First-principles data

Calculations on the (010) facet of FeGe2Mn3 (Cm) with r2SCAN meta-GGA yield an electron work function of 4.38 eV.
Calculations on In4Se8Sn (P-4) with r2SCAN+rVV10 yield a V/N of 29.3 Å^3/atom.